First-principles data

compound	case	method	remark	molecular adsorption energy (negative if bound) [eV]
OH-terminated amorphous SiO2 (4.1 OH nm⁻²)	Mo(CO)6 adsorbed on a full inhibitor layer of pivalic acid (bound by tBuCOOH + OH* → C5H9O2* + H2O; 2.8 per nm²), less one molecule per cell,, 1.45 nm² periodic slab model	HSE06-D3(BJ)//r2SCAN+rVV10	not checked against measurements; one patch of a glass that a learned potential made; the slab has a lower form	-0.74